compound & space group & system & functional & computed Eg^dir [eV] & measured \\
\hline
PbWO4 & I41/a & on the lattice of CaWO4 & hybrid DFT (HSE06) & 3.794 & unstrained PbWO4 (scheelite, I41/a): band gap = 3.9 eV \\
BiSb5Se6Te3 & No. 156 & - & rev-vdW-DF2 & 0.214 & - \\